DFT results

* Zr₄HfN₅ (space group R3̄m, No. 166): r²SCAN bulk modulus 258 GPa
* Na2Mo3Te3O16 (space group C2): r²SCAN+rVV10 bulk modulus 44 GPa
* MoRu4Al3 (space group P4/mmm): r²SCAN bulk modulus 245 GPa
* CuTi₂ (space group I4/mmm, No. 139): r²SCAN+rVV10 bulk modulus 137 GPa
* GdPt2In5Sn2 (space group I-4m2): r²SCAN bulk modulus 82 GPa
* GaCo₄Nd (space group P6/mmm, No. 191): r²SCAN bulk modulus 126 GPa
* AlZn₂Y₃ (space group P3̄m1, No. 164): r²SCAN+rVV10 bulk modulus 68 GPa
* GaPd₂Ca₂ (space group C2/c, No. 15): r²SCAN bulk modulus 68 GPa
* Zn₂GeTe₄ (space group I4̄2m, No. 121): r²SCAN+rVV10 bulk modulus 35 GPa
* ZnCo₄ (space group I4/m, No. 87): r²SCAN bulk modulus 177 GPa
* KBaPO4 (space group Pnma): r²SCAN+rVV10 bulk modulus 66 GPa
* Cd₈Se₇S (space group F4̄3m, No. 216): r²SCAN bulk modulus 52 GPa
* Fe₂YSi₂ (space group I4/mmm, No. 139): GGA-PBEsol bulk modulus 154 GPa
* CoNi (space group R-3m): r²SCAN bulk modulus 224 GPa
* Cu₃IrLa₂ (space group Pmmn, No. 59): r²SCAN bulk modulus 83 GPa
* GaCaN (space group P4/nmm, No. 129): r²SCAN+rVV10 bulk modulus 87 GPa
* Ga₃PdEr₂ (space group Cm, No. 8): r²SCAN bulk modulus 96 GPa
* Ta₂Hf₂C₃ (space group C2/m, No. 12): r²SCAN bulk modulus 231 GPa
* Ni₄Mn₃Zr₂ (space group C2/m, No. 12): r²SCAN bulk modulus 136 GPa
* Zr₃Mg (space group Pm3̄m, No. 221): r²SCAN+rVV10 bulk modulus 81 GPa
* IrZr (space group Cmcm, No. 63): r²SCAN bulk modulus 200 GPa
* Cs₂Se₂ (space group Pbam, No. 55): r²SCAN+rVV10 bulk modulus 18 GPa
* silicon monoarsenide (space group P3̄m1, No. 164): r²SCAN+D4 bulk modulus 35 GPa
* Sc₅Ge₂Te₂ (space group Cmce, No. 64): r²SCAN+rVV10 bulk modulus 75 GPa